Al$_5$Si in Cmmm / DFT (r2SCAN) / phonon cutoff energy 45 meV
Cr3Ge in Pm-3n, at 300 K / DFT (r2SCAN) / third-order force as a percentage of the second-order force for classical thermal displacements 14 / percentage share of four-phonon interactions in the scattering of heat-conducting phonons 11 / percentage of lattice thermal conductivity from wave-like tunnelling 2
Eu$_6$Mg$_7$H$_{26}$ in C2/m / hybrid DFT (HSE06) / ε$_∞$ 4.69 / n 2.17 / double refraction 0.028 / optical reflectivity at photon energies below E$_g$ 0.136 / α$_{el}$ 58.2 Å³ per formula unit
InAl$_3$(BO$_3$)$_4$ in R32, n-type carriers / r2SCAN+SOC / S (600 K, doping 1e+18 cm⁻³) -513 μV/K / S (600 K, doping 1e+19 cm⁻³) -317 μV/K / S (600 K, doping 1e+20 cm⁻³) -140 μV/K / S (600 K, doping 1e+21 cm⁻³) -37 μV/K